First-principles data

Crystal	Functional	Remark	Reaction energy E_rxn, non-interacting separate adsorbates [eV]
surface step TiCl2* + H* ⟶ TiCl* + HCl* on Al3Ti(110) terminated by Al	rev-vdW-DF2	this method puts whole depositions too far uphill	1.96